Computed values

Calculations on the (1 0 0) Ti5ZnGa2 surface (I4/mmm) (4.0 Å thick) with HISS (remark: doubtful: it includes the strain energy of another functional's geometry) yield a surface energy σ of 1.80 J/m2.

Calculations on Ti5Ta2Pd (Fmm2) with r2SCAN meta-GGA yield an electronic DOS in a window of about ±0.4 eV centered on the Fermi energy of 1.249 states/eV per atom.